Computed values

| Compound | Symmetry | Functional | Remark | E$_{f}$ [eV per atom] |
|---|---|---|---|---|
| rhombohedral Be1 Hg1 S4 Zn2 | R3m, rhombohedral | PET-OMat-S (machine-learned potential) | - | -0.6 |
| orthorhombic Bi1 Ga1 Se4 | Cmmm, orthorhombic | PBEsol+D3(BJ) | - | 0.0 |
| tetragonal Ag1 Lu2 Pd1 | P4/mmm, tetragonal | OFR2 | - | -0.6 |
| tetragonal Au1 Nb2 | I4/mcm, tetragonal | PET-OMat-S (machine-learned potential) | - | 0.1 |
| orthorhombic Br3 Cs1 K2 | Immm, orthorhombic | DFT-r2SCAN | - | -2.1 |
| orthorhombic As1 Ba2 P1 Zr2 | Imma, orthorhombic | r2SCAN+rVV10 | - | -1.0 |
| tetragonal Ca1 Cu1 Sn1 | P4/nmm, tetragonal | DFT-HSE06 | - | -0.5 |
| monoclinic Mo1 P3 Re1 Ta1 | Cm, monoclinic | DFT-PBEsol | - | -0.7 |
| tetragonal Au1 O2 Rb5 Te1 | P4/mmm, tetragonal | DFT-r2SCAN | - | -1.2 |
| monoclinic Al6 Ta1 Ti1 | C2/m, monoclinic | vdW-DF-cx | doubtful: it includes the strain energy of another functional's geometry | -0.4 |
| trigonal Ru3 Ta1 Ti1 W1 | P3m1, trigonal | PET-MAD-S 1.6 (machine-learned potential) | - | -0.3 |
| tetragonal Co8 W1 | I4/mmm, tetragonal | DFT-HSE06 | doubtful | 0.0 |